Calculated properties

| crystal | space group | case | method | remark | result |
|---|---|---|---|---|---|
| a-Ga-Zn-O (cation ratio Ga:Zn = 1:1) | - | Ga atom (bonded to 4 O; 3.78 Å from the defect) at an O vacancy with one H 2.2 Å away (charge -1; as H on metal; the missing O was bonded to 2 Ga and 2 Zn; the metals nearest to the vacant site are Ga at 1.4 Å, Ga at 1.6 Å, Zn at 2.1 Å, Zn at 2.6 Å and Zn at 2.7 Å) | LAK on r²SCAN geometries | such values missed their lab check; a learned potential made the glass; metals trap two of the electrons | C_Q(⁷¹Ga) 13.7 MHz |
| Ge(100)-(2×1), with one H on each dimer atom | - | Zr atom (in C6H18N3Zr; bonded to 3 N, and to Ge of the surface) of the adsorbed product of the step Ge-H* + Zr(NMe2)4 → Ge-Zr(NMe2)3* + HNMe2, coverage 0.78 per nm² | HSE06 ΔSCF on r²SCAN+rVV10 geometries | its lab check passed, but had no case like this; its calibration, in a metal, may not carry over; the product may have lower forms; less sure for a transition metal in a compound | BE(Zr 3d5/2) relative to E_vac of the surface prior to adsorption (single-line experimental calibration) 185.02 eV |
| amorphous MgSiO3 | - | reaction Mg-O + H2 → Mg-H + H-O of one molecule with one Mg-O bond, at one 1.99 Å bond picked as typical, with the attacked Mg bonded to 5 O, and the leaving O to 1 Si and 2 Mg at angles of 121° and 145° to the bond, with the molecule beside it, before it reacts | r²SCAN+rVV10 | a learned potential made the glass | distance between the attacked Mg and the leaving O 2.00 Å; Mg(attacked)–H(attacking, from the molecule) distance 3.32 Å; attacking hydrogen–transferred hydrogen separation 0.75 Å; r(leaving O···transferred H) 2.31 Å |
| splitting of surface-bound N₂H₄ into 2 surface-bound NH₂ fragments on iridium(211) with a pre-existing fluorine coverage of 12.8 atoms per nm² | - | A = 1.09 nm² | rev-vdW-DF2 | this method missed its lab check on clean surfaces' barriers; the layer rearranges into a higher form than its reference, and a lower one may exist | E_a from the adsorbed reactant 1.45 eV; reverse activation barrier from the separately adsorbed products 1.43 eV; transition-state destabilisation relative to the clean surface, both energies referenced to the gas (positive = less stable) -0.31 eV |
| Nb on Mo's site beside P on S's site in free-standing monolayer 2H-MoS₂ | - | - | dielectric-dependent range-separated hybrid r²SCAN | - | most stable charge state for E_F at midgap -1 e; largest stable q (signed) 1 e; most negative stable charge state -2 e |
| alpha-quartz germania | P3₁21 | Hf atom occupying a Ge lattice site (Hf_Ge), charge +1, spin 1/2, about C1 symmetry, nucleus: Ge with 4 O at 1.72 to 1.74 Å, 4.33 Å from the atom with the most spin | PBEsol on HSE06 geometries | - | ∫(ρ↑ − ρ↓) dV over the atom's Voronoi cell -0.001 electrons |
| baddeleyite-type hafnia | - | Lu-La pair (Lu_Hf–La_Hf), charge -1, spin 1/2, about C1 symmetry, nucleus: Lu with 7 O at 2.13 to 2.47 Å, part of the defect, 2.14 Å from the atom with the most spin | r²SCAN on HSE06 geometries | this charge is never the stable one; the isotropic part lacks core polarization | isotropic hyperfine constant a_iso of lutetium-175 -39.9 MHz; anisotropic ¹⁷⁵Lu hyperfine constant b (A∥ = a + 2b) 4.68 MHz |
| the reaction SiHCl3* → SiCl3* + H* on Si-terminated MnP-type RhSi(011) (axes b < a < c) precovered with 7.6 Cl per nm² | - | 1.58 nm² cell | r²SCAN+rVV10//rev-vdW-DF2 | the same calculation in rev-vdW-DF2 missed its lab check on clean surfaces' barriers; the layer rearranges into a higher form than its reference, and a lower one may exist; it binds differently on the clean surface | transition-state destabilisation relative to the clean surface, both energies referenced to the gas (positive = less stable) 1.13 eV |
| reaction Ni(iPr-dad)2* → Ni(iPr-dad)* + iPr-dad* on Al-terminated Ni2Al3(10-11) | - | iPr-dad: 1,4-diisopropyl-1,4-diazabutadiene | harmonic transition-state theory on r²SCAN+rVV10//rev-vdW-DF2 | the same calculation in rev-vdW-DF2 missed its lab check on barriers; may include the slab's own magnetism; the path may rise further; only an estimate, as no saddle converged | log10(k_f/s⁻¹) at 200 °C 2.4; log10(k_f/s⁻¹) at 300 °C 4.1; log10(k_f/s⁻¹) at 400 °C 5.3; log10 of the reaction probability per gas-surface collision at 300 °C 0.0 |
| F⁻ attack on a Si(OH)F₂-GeH₃ cluster representing SiGe with Si–Ge bond rupture in aqueous medium | - | extra explicit waters: 3, etchant: 1 M, mechanism: associative | PBE0-D3(BJ)/SMD//B3LYP-D4 | this method missed its lab check; ωB97M-V's barriers for Ge and SiGe are far above those from measured etch rates | free energy of activation ΔG_act (25 °C, max. rise from reactants or any prior minimum) 50.6 kJ mol⁻¹; log10 of the reaction rate per bond in 1/s from the Eyring equation at 25 °C with 1 M etchant 3.9 |
| F-covered GaN(0001) having three F atoms for each four uppermost Ga, at an adsorbed HF coverage of 3.8 nm⁻² | - | removal of one surface atom as NH3(g), cell area 1.05 nm² | RPBE//r²SCAN+rVV10 | not checked against measurements; a rebuilt layer, which a real surface needn't reach; an upper bound; the polar slab has an unscreened field | minimum removal energy over the sites sampled, any ligands coming from the surface 1.31 eV |
| Hf(HN(CH3)2)(N(CH3)2)3N adsorbed on Hf/N-terminated HfN(100) | - | - | rev-vdW-DF2 | this method missed its lab check | formation energy ΔE_f with respect to solid hafnium and gaseous CH₄, NH₃ and H₂ 1.36 eV |
| amorphous In-Ga-Zn oxide (In:Ga:Zn = 2:1:2) | - | O atom (bonded to 1 In, 1 Ga and 1 Zn; to 2 In, 1 Ga and 1 Zn without the defect; 3.13 Å from the defect) at interstitial H (charge -1; as a hydroxyl; nearest metals Zn at 2.6 Å, Zn at 2.7 Å, In at 2.7 Å, Ga at 3.0 Å and Zn at 3.2 Å) | HSE06 on r²SCAN geometries | such values missed their lab check; a learned potential made the glass; it may ionize in a larger cell; metals trap two of the electrons, and in HSE06 such forms are almost never as stable as charge +1; includes a lasting rearrangement of the glass | ¹⁷O NMR quadrupolar coupling parameter C_Q 3.57 MHz |
| hydroxylated α-Al2O3(0001), with 15.3 bridging OH per nm² | - | band of the Ru-C stretch of C bonded to O and Ru (mixed with the skeletal bend at C bonded to O and Ru; skeletal bend at Ru bonded to six C and O; one mode per cell) at the reacting site after the step Ru(chd)(CO)3 → Ru(chd)(CO)2* + CO (chd = 1,3-cyclohexadiene), 1.4 nm² cell | rev-vdW-DF2 | such values missed their lab check in r2SCAN+rVV10; the product may have lower forms | harmonic normal-mode frequency 496 cm⁻¹ |
| Zn vacancy with added H near the interface of amorphous Al2O3 on ZnO(11-20) | - | in the ZnO, 2.3 Å away from interface 1 | HSE06 | one site in one model | net spin moment, q = 0 1 μB; length of the shortest bond formed by the H atom, with O, charge state 0 0.971 Å; atomic charge of H in the intrinsic atomic orbital basis, charge state 0 0.40 e; Hirshfeld spin population of the most spin-polarized atom, O, charge state 0 0.57 μB |
| an antiparallel bilayer of GaSe-type AlS on HfS2 midway between AbC AccA and AbC BaaB stacking | - | sites lettered from the bottom, anions in capitals, strained to a common lattice | HSE06-D3(BJ) on r²SCAN+rVV10 geometries | not checked against measurements; sensitive to the layer spacing, which this method didn't relax | energy relative to AbC AccA stacking 22.49 meV per unit cell |
| KNbO₃ with the perovskite structure | - | Cm phase, (110) film biaxially strained by +2%, pseudocubic setting with a ≤ b | r²SCAN+rVV10 | not checked against measurements; functionals give different space groups; the cell is polar, so this may be a frozen ferroelectric's response; one mode may be slightly unstable | formal-charge ionic polarization 30.1 μC/cm2 |
| amorphous TiSi₂O₆ network | - | one Cl2 molecule | transition-state theory on r²SCAN+rVV10 | not checked against measurements; a learned potential made the glass; may hold only below about 10^3 Pa; for the intact gas, which may also react with the glass; uncertain by an order of magnitude or more; a real film may be far more permeable; in some cells counted from a lower form of the glass, or a lower path may be missing | 5-cell median of log₁₀ permeability at 25 °C in the dilute limit, with permeability in mol·m/(m²·s·Pa) -47.2 |
| thermal ALD of MoSi2 on Mo/Si-terminated tetragonal MoSi2(110) from Mo((CH3)3CN)2(N(CH3)2)2, then Si3H8 | - | doses: 10 Pa for 2 s then 100 Pa for 10 s, with 5 s purges | a mean-field microkinetic model on RPBE//rev-vdW-DF2 (worse than guessing on published processes) | this model missed its lab check; growth from the precursor alone may be false; the model has no sink for the precursor's carbon, so any that stays limits growth; saturation is unsure, as dense layers rebuild the surface; no growth of MoSi2; that may be false, as this functional puts deposition too far uphill | net growth per cycle of molybdenum at a deposition temperature of 100 °C 0.00 atoms/nm²; net growth per cycle of silicon at a deposition temperature of 100 °C 0.00 atoms/nm²; net growth per cycle of molybdenum at a deposition temperature of 200 °C 0.00 atoms/nm²; net growth per cycle of silicon at a deposition temperature of 200 °C 0.00 atoms/nm²; net growth per cycle of molybdenum at a deposition temperature of 300 °C 0.00 atoms/nm²; net growth per cycle of silicon at a deposition temperature of 300 °C 0.00 atoms/nm² |
| gaseous Hf(vinyl)(NMe2)3⁺ | - | doublet, cation of: tris(dimethylamido)(vinyl)hafnium | ωB97X-D3(BJ) | - | charge on the Hf atom from Hirshfeld population analysis (HPA) 0.71 e; Hirshfeld (stockholder) charge on the ethenyl ligand -0.06 e; minimum q_Hirshfeld among the NMe₂ ligands -0.03 e; highest net Hirshfeld charge of any dimethylamide ligand 0.39 e; Hirshfeld spin density on Hf -0.01; sum of Hirshfeld atomic spin populations over the vinyl ligand 0.01 |
| wurtzite aluminum nitride | - | vacancy-Hf pair (v_N–Hf_Al), μ_tot(q = -1) = 1 μB, μ_tot(q = -2) = 0 μB | r²SCAN | - | generalised configuration coordinate offset ΔQ between the -1 and -2 charge states 1.22 amu^½ Å; peak atomic displacement for the -1/-2 charge-state pair 0.10 Å |
| 4H-silicon carbide | - | Ag atom occupying a Si lattice site (Ag_Si), 4H polytype, charge -2, spin 1/2, on the hexagonal site of Si, about C1 symmetry, nucleus: Si with 4 C at 1.81 to 1.90 Å, 1.81 Å from the atom with the most spin, mean of 2 alike | r²SCAN on HSE06 geometries | the isotropic part lacks core polarization | isotropic hyperfine interaction with the ²⁹Si nucleus 15.8 MHz; anisotropic ²⁹Si hyperfine constant b (A∥ = a + 2b) 0.24 MHz |
| hydroxylated m-ZrO₂(1̄11) with 4.5 bridging OH per nm² | - | reaction O-H* + Zr(OMe)4 → O-Zr(OMe)3* + MeOH (first ligand exchange), simulation cell of area 1.33 nm² | HSE06-D3(BJ)//r²SCAN+rVV10 | - | lowest unoccupied orbital energy of the slab on the vacuum scale after the step, once any gaseous product has left -1.29 eV |
| HfSiO4 | I41/amd | Ti on Hf's site next to a vacancy of Si, in its lowest form at each charge | HSE06 | not checked against measurements | E(−1/−3) - E_VBM 2.91 eV; pressure coefficient of ε(-1/-3) − E_V 14 meV/GPa; linear pressure coefficient of E_CBM − ε(-1/-3) 11 meV/GPa |